Computed values

MnNb31N32 (space group Pm-3m), (100) surface, no spin
functional: r²SCAN
surface energy: 1.1 J/m²

(0 2 1) orthorhombic Y3Pd2In3 surface (space group Cmcm)
functional: r²SCAN
surface energy: 1.1 J/m²

trigonal Cr2ZrO8 (space group P-3m1)
functional: r²SCAN
volume: 15 Å³ per atom

Hf12Zr24C36N (space group P2/m), no spin
functional: r²SCAN
density: 8.49 g/cm³
cohesive energy: 7.73 eV/atom
states at Fermi level: 0.159 per eV per atom